Computed values

## In3Ga4AsSb6 (space group Cm)
GGA-PBEsol results
unit-cell parameter a: 7.632 Å
b: 4.407 Å
c: 25.35 Å

## tantalum diselenide (space group P-6m2), Ti replacing Ta (Ti_Ta) (site 2 of 3), sublattice concentration 1/16
HISS results
remark: doubtful: the cells may differ in a second way, such as a distortion that only some of them made, so their differences needn't come from the stated change
DOS near E_F (about ±0.4 eV): 0.371 states/eV per atom

## Hf2MnIr (space group P4/mmm), (110) surface, 6.7 Å film
HSE results
net magnetic moment μ: 0.76 Bohr magnetons per atom

## Pb2TiRuO6 (space group Pm)
r2SCAN+D3(BJ) results
remark: doubtful: the cell and its end members may not have kept one structure
mixing enthalpy with respect to P21/m PbRuO3 and P21/m PbTiO3: 30.92 meV per atom

## V6Ge2P (space group P31m)
DFT-LDA results
DOS near E_F (about ±0.4 eV): 0.892 states/eV per atom

## Ba3Fe2PbO9 (space group P-3m1)
r²SCAN results
unit-cell parameter a: 5.729 Å
c: 7.035 Å
density: 7.264 g/cm³
average nearest-neighbor distance: 2.138 Å
average nearest-neighbor distance around Ba (CN = 12): 2.869 Å

## Sc5NO5 (space group C2/m)
r²SCAN results
DOS near E_F (about ±0.4 eV): 0.242 states/eV per atom

## InGaTe3 (space group P2_1/c)
HSE results
unit-cell parameter a: 7.495 Å
b: 8.256 Å
c: 13.44 Å
density: 5.388 g/cm³
average nearest-neighbor distance: 2.660 Å
β angle of the conventional unit cell: 122.8 °

## RhNiAuIn (space group F-43m), neutral Au antisite on the Ni site (Au_Ni), 32-atom supercell, referenced to the pure elements
MACE-MPA-0 (machine-learned potential) results
ΔE_f: 0.03 eV

## Sc3PdGa2 (space group P4/mmm)
SevenNet-l3i5 (machine-learned potential) results
atomic volume: 18.8 Å3/atom

## VW3 (space group Fm-3m)
OFR2 results
DOS near E_F (about ±0.4 eV): 0.458 states/eV per atom

## In3Al2P3Sb2 (space group Cm)
HSE results
computed maximum gap around the Fermi energy: 1.155 eV
computed highest occupied to lowest unoccupied eigenvalue gap: 1.155 eV

## Ni2AuIn2 (space group P4/mbm), (100) surface, 13.7 Å film
HSE results
computed bandgap: 0.00 eV

## Ti3MoAl2 (space group P-3m1), (11-20) surface, 8.9 Å thick film
EAM (force field) results
γ_surf: 1.23 J/m2

## RuRhPtAl3 (space group Amm2), (0 1 0) surface, 8.3 Å thick film
r2SCAN+SOC results
remark: doubtful: it includes the strain energy of another functional's geometry
γ_surf: 2.15 J/m2

## K2MgH4Cr2O10 (space group P-1), As replacing O (As_O) (site 3 of 5), sublattice concentration 1/20
LDA+U results
net spin magnetic moment per cell: 1.001 Bohr magnetons
maximum local spin moment: 0.276 Bohr magnetons

## Mg6Rh2Pd (space group P-3m1)
GGA-PBEsol results
B_0: 82 GPa

## TiPtO4 (space group I41md), P substituting for O (next to 2 Pt and 1 Ti), 1 in 24
GGA-PBEsol results
energy of substitution: 3.42 eV

## NbNiGe (space group Pnma), (100) surface, 9.4 Å film
HSE results
computed bandgap: 0.00 eV

## Pd2BiTe3 (space group P-3m1), P replacing Te (P_Te), sublattice concentration 1/18
r²SCAN results
energy of substitution: 0.76 eV

## LaYAgCu (space group P4mm), (110) surface, 5.0 Å film
GGA-PBEsol results
DOS near E_F (about ±0.2 eV): 1.340 states/eV per atom

## titanium monosulfide (space group P6_3/mmc), Sb replacing Ti (Sb_Ti), sublattice concentration 1/18
r²SCAN results
DOS near E_F (about ±0.4 eV): 0.620 states/eV per atom

## Hf4Se (space group I-42d)
MACE-MPA-0 (machine-learned potential) results
remark: without LO-TO splitting
highest-frequency Γ mode without LO–TO splitting: 184 1/cm

## Ni2CuAl2 (space group R3m)
r²SCAN results
atomic volume: 12.1 Å3/atom